Simulation summary

With PBEsol, we obtain for a sheet of HfTiS6 (-1% biaxial strain in its plane) a CBM effective mass of 0.48 m0.
With PBEsol, we obtain for α-TeO2 (P4_12_12) ((100) plane strained biaxially by -3%) a CBM effective mass of 0.78 m0.
With PBE+D3(BJ), we obtain for MgZnCl4 (C2/m) a CBM effective mass of 0.47 m0.
With PBE, we obtain for GaAl6BN8 (P-42m) a CBM effective mass of 0.43 m0.
Calculations on BaSrTi2O6 (Pm) ((001) plane strained biaxially by -1.2%) with PBE yield a CBM effective mass of 0.74 m0.
With r2SCAN, we obtain for a sheet of CrMoO6 (-0.5% biaxial strain in its plane) a CBM effective mass of 1.01 m0.
With PBE, we obtain for LaYLu2O6 (Pm) (+2% uniaxial strain along [100], other dimensions held) a CBM effective mass of 0.54 m0.
Calculations on CdTiO3 (Imma) (in the unit cell of ZnTiO3) with LDA yield a CBM effective mass of 0.64 m0.
With PBE, we obtain for Sr2HfZrO6 (P4/mbm) a CBM effective mass of 0.68 m0.
With PBEsol, we obtain for CaSrHf2O6 (Amm2) a CBM effective mass of 0.71 m0.
With PBEsol, we obtain for Mg7PbSe6Te2 (Amm2) (+2.4% strain along the [001] axis, no transverse cell relaxation) a CBM effective mass of 0.59 m0.
Calculations on CsPbBr2Cl (P4/mmm) with WC yield a CBM effective mass of 0.20 m0.